r²SCAN+rVV10 predicts that the reaction MoO2Cl2 → MoO2Cl* + Cl* at a full inhibitor layer of phenylphosphonic acid (bound by PhPO3H2 → PC6H6O3* + ½ H2; 2.0 per nm²) on bare Mo(110) slab (1.54 nm² periodic slab model) (remark: an unconfirmed saddle; other bonds change too) has a Bader net atomic charge of the reacting Cl at the saddle point of -0.61 e.